Simulation summary

- ZnPSe3 (R-3): vdW-DF2 orientationally averaged effective hole mass (harmonic average) 0.803 m0
- YCrF6 (R-3): PET-OMat-S (machine-learned potential) bulk elastic modulus 74 GPa